{"compound": "amorphous InGaZnO4 with a surface OH density of 6.9 nm⁻²", "system": "surface Zn atom (bonded to 3 O, and to N of the adsorbate; 1.0 Å below the adsorbate-free surface's top heavy atom) beside intact adsorbed SiMe2(NMe2)2, θ = 0.86 nm⁻²", "method": "PBEsol ΔSCF on r²SCAN+rVV10 geometries", "remark": "its lab check passed, but had no case like this; one small patch, and a learned potential made the glass; the surface is metastable, as it has a lower form; a bond of the surface opens", "Zn 2p3/2 relative binding energy (substrate line set to zero) [eV]": -0.03}